At the binary-encounter-Bethe (BEB) theory on G0W0 levels//ωB97X-D3(BJ) level, gaseous GaBr3(py) (name: tribromo(pyridine)gallium) (remark: this method missed its lab check) shows a peak total electron-impact ionization cross section of 28.2 Å².

At the binary-encounter-Bethe (BEB) theory on G0W0 levels//ωB97X-D3(BJ) level, gaseous HfCpBr3 (name: tribromo(cyclopentadienyl)hafnium) (remark: not checked against measurements) shows a peak total electron-impact ionization cross section of 28.6 Å² and an electron energy at the peak of the ionization cross section of 65 eV.

According to binary-encounter-Bethe (BEB) theory on G0W0 levels//ωB97X-D3(BJ), gaseous MnCp(C2H4)(CO)2 (name: dicarbonyl(cyclopentadienyl)(ethylene)manganese) (remark: not checked against measurements) has a peak total electron-impact ionization cross section of 28.0 Å² and an electron energy at the peak of the ionization cross section of 82 eV.

According to binary-encounter-Bethe (BEB) theory on G0W0 levels//ωB97X-D3(BJ), gaseous Ru(OAc)2 (name: bis(acetato)ruthenium) (remark: not checked against measurements) has a peak total electron-impact ionization cross section of 22.1 Å² and an electron energy at the peak of the ionization cross section of 84 eV.

According to binary-encounter-Bethe (BEB) theory on Hartree-Fock orbitals with an ωB97M-V threshold, gaseous AlMeCl2 (name: dichloro(methyl)aluminium) (remark: this method missed its lab check) has a peak total electron-impact ionization cross section of 11.6 Å².

At the binary-encounter-Bethe (BEB) theory on Hartree-Fock orbitals with an ωB97M-V threshold level, gaseous SiF(OH)2 (name: fluorodihydroxosilicon) (remark: this method missed its lab check) shows a peak total electron-impact ionization cross section of 6.77 Å².

According to binary-encounter-Bethe (BEB) theory on G0W0 levels//ωB97X-D3(BJ), gaseous AlH2(tBu) (name: (tert-butyl)dihydridoaluminium) (remark: this method missed its lab check) has a peak total electron-impact ionization cross section of 16.1 Å².

According to binary-encounter-Bethe (BEB) theory on G0W0 levels//ωB97X-D3(BJ), gaseous GaMe2(OtBu) (name: (tert-butoxo)dimethylgallium) (remark: this method missed its lab check) has a peak total electron-impact ionization cross section of 23.1 Å².

According to binary-encounter-Bethe (BEB) theory on G0W0 levels//ωB97X-D3(BJ), gaseous Ni(OH)(hfac) (name: (hexafluoroacetylacetonato)(hydroxo)nickel) (remark: not checked against measurements) has a peak total electron-impact ionization cross section of 22.9 Å² and an electron energy at the peak of the ionization cross section of 111 eV.

According to binary-encounter-Bethe (BEB) theory on Hartree-Fock orbitals with an ωB97M-V threshold, gaseous SnMe3(Me-amd) (name: (N,N'-dimethylacetamidinato)trimethyltin) (remark: this method missed its lab check) has a peak total electron-impact ionization cross section of 27.1 Å².

At the binary-encounter-Bethe (BEB) theory on G0W0 levels//ωB97X-D3(BJ) level, gaseous CFCl2 (name: dichlorofluoromethyl radical) (remark: this method missed its lab check) shows a peak total electron-impact ionization cross section of 9.19 Å².

According to binary-encounter-Bethe (BEB) theory on G0W0 levels//ωB97X-D3(BJ), gaseous GaH3(NMe3) (name: trihydrido(trimethylamine)gallium) (remark: this method missed its lab check) has a peak total electron-impact ionization cross section of 15.4 Å².

At the binary-encounter-Bethe (BEB) theory on Hartree-Fock orbitals with an ωB97M-V threshold level, gaseous SiMe2(NMe2)2 (name: bis(dimethylamino)dimethylsilane) (remark: this method missed its lab check) shows a peak total electron-impact ionization cross section of 24.3 Å².

According to binary-encounter-Bethe (BEB) theory on G0W0 levels//ωB97X-D3(BJ), gaseous GaH3(NHMe2) (name: (dimethylamine)trihydridogallium) (remark: this method missed its lab check) has a peak total electron-impact ionization cross section of 12.9 Å².

At the binary-encounter-Bethe (BEB) theory on G0W0 levels//ωB97X-D3(BJ) level, gaseous Sn(O2CH) (name: (formato)tin) (remark: this method missed its lab check) shows a peak total electron-impact ionization cross section of 9.41 Å².

According to binary-encounter-Bethe (BEB) theory on Hartree-Fock orbitals with an ωB97M-V threshold, gaseous Cr(CO)5(NH3) (name: amminepentacarbonylchromium) (remark: not checked against measurements; its ionization threshold is unsure) has a peak total electron-impact ionization cross section of 19.8 Å² and an electron energy at the peak of the ionization cross section of 96 eV.